Computed values

1. ordered WSnTe1.5S2.5 [No. 1]: optB88-vdW (remark: doubtful: the cell and its end members may not have kept one structure) energy of mixing from WSnTe4 and WSnS4 in the Cm structure -3.838 meV/atom